Computed values

GGA-PBEsol gives an orthorhombic CoScH3(100) slab [Cmcm, no. 63] (6.9 Å film) an ionization energy of 3.50 eV.
optB88-vdW gives substitutional selenium on the iodine site (SeI) (2-fold site) in tetragonal CaCs2I4 [I4/mmm, no. 139] (1 in 20) a net spin moment of the cell of 1 μB and a largest spin moment on one atom of 0.889 μB.
r2SCAN+SOC gives substitutional barium on the calcium site (BaCa) (12-fold site) in monoclinic Ga9Zn2Ca3 [C2/m, no. 12] (1 in 6) a density of states within about 0.4 eV of the Fermi level of 0.326 states/eV per atom.
HSE predicts that neutral calcium on the platinum site (CaPt) (site 3 of 4) in tetragonal Pt7HfCa2P3 [I-4m2, no. 119] (26-atom cell, from the pure elements) (remark: doubtful: it includes the strain energy of another functional's geometry) has a defect formation energy of 2.14 eV.
r²SCAN predicts that a neutral Ru vacancy in RuCuCo2Al4 [I4/mmm] (32-atom cell) has a mean outward shift of the defect site's first shell of neighbours of 0.000 Å and a largest shift of a host atom of 0.034 Å.
HSE gives the (101) surface of CaPd4Sn2 [I4/mcm] (14.5 Å film) a work function of 4.06 eV.
GGA-PBEsol predicts that a monoclinic Zn2Ge3O8(100) slab [C2/m, no. 12] (4.8 Å film) has a surface energy of 0.52 J/m2.
r2SCAN+D3(BJ) predicts that a sheet of WMoS2Te2 [P2/m] (1 layer) has an energy of formation of -0.44 eV/atom.
HISS gives a (110)-oriented slab of RhMnTiHf (about 9 Å thick, with Co for the outermost Mn) a calculated band gap of 0.00 eV.
GGA-PBEsol gives monoclinic Zn4Cd2STe5 [Cm, no. 8] a hole mass (harmonic mean over directions) of 0.183 m_e.
DFT-LDA gives monoclinic Al6As5P [Cm, no. 8] (remark: doubtful) a mean electron mass of 0.36 m_e.
r²SCAN gives a rhombohedral Au3RhCa4(10-10) slab [R-3m, no. 166] (5.7 Å film) a mean distance to the nearest neighbour of 2.837 Å, a distance between the film's outermost nuclei of 4.650 Å and a shortest distance between two atoms of 2.631 Å.
HSE gives a neutral vacant oxygen site (VO) (site 4 of 6) in orthorhombic Ti3WO8 [Pmm2, no. 25] (24-atom cell) a net spin moment of the cell of 0.000 μB and a largest spin moment on one atom of 0.072 μB.
GGA-PBEsol gives cubic AlCuAuMn [F-43m, no. 216] a volume of 14.1 Å³/atom.
PET-OMat-S (machine-learned potential) predicts that monoclinic NiZr2Ge2 [C2/m, no. 12] has a shear modulus (Hill average) of 77.86 GPa, a Young's modulus (Hill average) of 196.7 GPa, a Poisson's ratio (Hill average) of 0.263, a longitudinal speed of sound in a polycrystal of 5.668 km/s, a transverse speed of sound in a polycrystal of 3.214 km/s and an elastic Debye temperature of 413.6 K.
GGA-PBEsol predicts that Ga substituting for Pt (next to 2 Co, 4 Fe, 2 Ni and 4 Pt) in Fe4Co2Pt5Ni5 [Amm2] (1 in 10) has a density of states within about 0.4 eV of the Fermi level of 0.877 states/eV per atom, a spin polarisation near the Fermi level of -52.65 %, a net spin moment of the cell of 39.34 μB and a largest spin moment on one atom of 2.977 μB.